Calculated properties

r2SCAN gives the ReB₂–Si(111) interface an interfacial energy γ of 2.12 J/m2.

r2SCAN+rVV10 gives tetragonal Pa(101) deposited on monoclinic As₂Te₃(100) (remark: this method failed a lab check: work of separation) a separation work of 2.50 J/m2.